Calculated properties

formula	symmetry	functional	E_f [eV atom⁻¹]
Ir2FeAl	Fm-3m	r2SCAN	-0.6